{"compound": "triclinic V2Ni13", "space_group": "P-1", "method": "GGA-PBEsol", "lowest optical-branch frequency at the BZ center (negative for an imaginary mode) [cm⁻¹]": 126.1}